Calculated properties

Calculations on K<sub>3</sub>HTe (#221) with HSE06 yield a computed minimum direct energy gap of 4.11 eV.
Calculations on Li<sub>2</sub>InGe (#225) with r2SCAN yield a magnetization M of 0.00 μ_B/atom.
Calculations on low-temperature LaIr<sub>2</sub>Si<sub>2</sub> with PBEsol yield a magnetization M of 0.00 μ_B/atom.
Calculations on caesium heptafluoroxenate (#198) with HSE06 yield a computed minimum direct energy gap of 4.90 eV and a computed band-gap energy (incl. SOC) of 4.33 eV.